According to hybrid DFT (HSE06), Sc5Ag4Sn (P4/mmm) has a calculated band gap of 0.0 eV.
At the SOGGA level, Sn substituting for Al in In7AlAs3Sb5 (P3m1) (1 in 4) (remark: doubtful: the moment doesn't fit the electron count, so bands are partly filled on this k-mesh) shows a net μ$_{spin}$ per cell of 0.693 Bohr magnetons and a maximum local spin moment of 0.118 Bohr magnetons.
According to DFT (PBEsol), cubic Ti$_4$HF$_7$ (#215) has a net spin moment of 0.7 Bohr magnetons per atom.
At the PBEsol+DMFT level, TaNb3B4 (Pm-3m) shows a largest screened d-shell local moment in the paramagnetic phase of 0.000 Bohr magnetons, a largest instantaneous d-shell magnetic moment of 1.637 Bohr magnetons and a QP mass enhancement of 1.036.
At the optPBE-vdW level, P substituting for Te in Ag2In2Se3Te (C2) (1 in 4) shows a substitution energy E$_{sub}$ of 1.1 eV.
According to r2SCAN+rVV10, a sheet of Mo2SeTe3 (Cm) (1 layer) has a calculated smallest valence-to-conduction band gap at the same k-point of 1.244 eV.
According to DFT (r2SCAN), the neutral Si$_\text{Cu}$ defect (site 2 of 3) in trigonal Sr$_2$NiCu$_3$Si$_2$ (#156) (32-atom cell) has a density of states within about 0.4 eV of the Fermi energy of 0.381 states/eV per atom.
According to SOGGA, the neutral V$_\text{S}$ defect (site 1 of 6) in trigonal CdHg$_3$Zn$_2$S$_6$ (#156) (36-atom cell, from the pure elements) (remark: doubtful: it includes the strain energy of another functional's geometry) has a formation energy E$_f$ of 1.9 eV.
According to HSE03, a (100) slab of tetragonal InBi$_3$Te$_4$ (#139) (9.6 Å film) has a calculated band gap of 0.0 eV.
According to M06-2X, monoclinic Sr$_2$CaIn$_2$As$_4$ (#12) has a calculated band gap of 3.0 eV.
According to hybrid DFT (HSE06), tetragonal Ti$_4$CoZn$_3$ (#123) has a calculated band gap of 0.0 eV.
According to DFT (LDA), orthorhombic Ca$_4$AuSnN$_2$ (#38) has a density of states within about 0.2 eV of the Fermi energy of 0.292 states/eV per atom.
According to DFT (r2SCAN), Cd substituting for Sn in YZnSn (P63/mmc) (1 in 12) has a unit cell dimension a of 4.472 Å, a c-axis length of 15.96 Å, an avg. dopant–NN distance (3 neighbors) of 2.612 Å and a change in cell volume per atom of -0.498 %.
At the hybrid DFT (HSE06) level, a (100) slab of Ta$_4$Co$_5$ (about 12 Å thick ({110} on the underlying cubic axes), with Rh for the outermost Co) shows a density of states within about 0.2 eV of the Fermi energy of 0.384 states/eV per atom.
At the rVV10 level, HfPt3S2Se6 (Cm) (remark: doubtful: it relaxed to a cell whose proportions differ from the given one's by over 8%) shows a density of states within about 0.4 eV of the Fermi energy of 0.190 states/eV per atom.
At the DFT (PBEsol) level, orthorhombic Ti$_2$TaAl$_3$ (#65) (remark: without LO-TO splitting) shows a top zone-centre optical mode of 321 cm-1.